| Formula | Symmetry | System | Method | Remark | Result |
|---|---|---|---|---|---|
| 2H-WSe2 | - | +1.5% biaxial strain in the (0001) plane | rev-vdW-DF2 | - | strain energy per atom 5.778 meV atom⁻¹; direction-averaged in-plane stress σ_ip (positive for tension) 3.181 GPa |
| MgAu2Sn | Fm-3m, No. 225 | - | HSE06 | without LO-TO splitting | top zone-centre optical mode 179 cm-1 |
| Mg3SSe2 | Immm, No. 71 | -1% biaxial strain in the (001) plane | SOGGA11 | - | cell volume per atom 19.2 A^3/atom |
| Ba3Hf2PbO9 | P-3m1, No. 164 | - | LDA | - | formation energy per atom -3.16 eV per atom |
| Ti2Ru3PtAl2 | P4/mmm | - | optB88-vdW | - | formation energy per atom -0.88 eV per atom |
| MoIr2Si2 | P-3m1, No. 164 | - | PBEsol | - | lowest optical phonon frequency at Γ (imaginary shown as negative) 89.01 cm-1; phonon-limited in-plane resistivity ρ_ab at room temperature 26.41 micro-ohm cm; ρ_ph(300 K) along c 34.52 micro-ohm cm; λ_e-ph 0.780; mean free path l_e of conduction electrons at room temperature 3.312 nm |
| Cd4SnSiO8 | I-4, No. 82 | - | r2SCAN+D3(BJ)-ATM | - | formation energy per atom -1.69 eV per atom |
| Ag2GaBSe4 | I-4, No. 82 | - | PET-OMAD-S (machine-learned potential) | - | incompressibility 67 GPa |